Computed values

compound & symmetry & method & ωTO(Γ) [cm-1] & measured \\
\hline
rock salt europium(II) selenide & Fm-3m & HSE06+D3 & 135 & zone-centre TO phonon 127.8 cm⁻¹ (cubic, 300 K, IR measurement) \\